DFT results

harmonic transition-state theory on RPBE//rev-vdW-DF2 run on reaction Ni(iPr-amd)2* → Ni(CH3CH(CH3)NC(CH3)NC(CH3)CH3)(iPr-amd)* + H* on Al/Ni-terminated NiAl(110) precovered with 21.9 Ni per nm², 1.64 nm² cell, iPr-amd: N,N'-diisopropylacetamidinate (remark: the barrier may be far too high, as the path may not begin at the reactant's lowest pose; the surface itself rearranges; may be too fast, as any rise to the separated fragments isn't counted) finished: log10 of the reaction probability per collision from the gas (300 °C) = -18.4
r2SCAN ΔSCF run on amorphous InGaZnO4 of low density (4.75 g/cm³), In atom (neighbours O at 1.99, 2.05, 2.09 and 2.11 Å; nearest metal In at 3.21 Å; 3.85 Å from the defect) at interstitial H (charge +1; as a hydroxyl; nearest metals Ga at 2.4 Å, In at 2.7 Å, Ga at 3.3 Å, Zn at 3.5 Å and Ga at 3.7 Å) (remark: not checked against measurements; a learned potential made the glass; without the cell's charged background, about 0.2 eV higher per unit of positive charge) finished: core-level In 3d binding-energy shift (relative to its element's mean in the defect-free film) = 0.20 eV